{"compound": "WVTaSi₆", "space_group": "I4mm", "system": "(110) facet, 4.5 Å thick film", "method": "BLYP", "E_vac − E_F [eV]": 3.8}